Computed values

At the r2SCAN+SOC level, H substituting for F in a sheet of ZrP2O6F2 (1 in 6) shows a computed largest eigenvalue gap in the neighborhood of the Fermi level of 4.923 eV and a computed energy gap between occupied and unoccupied states of 4.923 eV.
According to DFT-HSE06, HgGa$_{2}$S$_{2}$Se$_{2}$ (C2) has a computed largest eigenvalue gap in the neighborhood of the Fermi level of 2.154 eV and a computed energy gap between occupied and unoccupied states of 2.154 eV.
At the vdW-DF-cx level, a neutral missing cesium atom (V$_{\mathrm{Cs}}$) in CsInBr$_{3}$ (R$\bar{3}$) (30 atoms per supercell) shows a computed largest eigenvalue gap in the neighborhood of the Fermi level of 0.339 eV and a computed energy gap between occupied and unoccupied states of 0.000 eV.
According to mBEEF, lead on the silver site (Pb$_{\mathrm{Ag}}$) in Sr$_{2}$AgO$_{2}$Br (R$\bar{3}$m) (substitution level 1/4) has a computed largest eigenvalue gap in the neighborhood of the Fermi level of 1.369 eV and a computed energy gap between occupied and unoccupied states of 0.443 eV.
According to GFN1-xTB (tight binding), aluminum on the platinum site (Al$_{\mathrm{Pt}}$) in a sheet of PtSe$_{2}$ (platinum(IV) selenide) (substitution level 1/12) has a computed largest eigenvalue gap in the neighborhood of the Fermi level of 1.000 eV and a computed energy gap between occupied and unoccupied states of 0.000 eV.
According to r2SCAN+D3(BJ)-ATM, neutral interstitial lithium (Li$_{\mathrm{i}}$) in Cs$_{3}$H$_{2}$F (P$\bar{3}$m1) (24 atoms per supercell) (remark: doubtful: the moment doesn't fit the electron count, so bands are partly filled on this k-mesh) has a computed largest eigenvalue gap in the neighborhood of the Fermi level of 2.726 eV and a computed energy gap between occupied and unoccupied states of 0.000 eV.
According to PBE0, Sr$_{2}$HFCl$_{2}$ (P$\bar{4}$m2) has a computed largest eigenvalue gap in the neighborhood of the Fermi level of 6.325 eV and a computed energy gap between occupied and unoccupied states of 6.325 eV.
According to r2SCAN+rVV10, K$_{2}$H$_{2}$FeOF$_{5}$ (C2/c) has a computed largest eigenvalue gap in the neighborhood of the Fermi level of 2.551 eV and a computed energy gap between occupied and unoccupied states of 2.551 eV.